First-principles data

When an In atom (bonded to 5 O and 1 H; to 6 O without the defect; 1.94 Å from the defect) at an O vacancy holding one H (charge +1; as H on metal; the missing O was bonded to 3 In and 1 Zn; nearest metals Zn at 2.1 Å, In at 2.1 Å, In at 2.6 Å, In at 2.8 Å and Ga at 3.0 Å) in amorphous InGaZnO4 is calculated with DFT (r2SCAN) (remark: such values missed their lab check, which had only other elements; a learned potential made the glass; the structure isn't a minimum in HSE06), the ¹¹⁵In quadrupole coupling C_Q (eQV_zz/h) is -235 MHz and the quadrupole asymmetry parameter η is 0.83.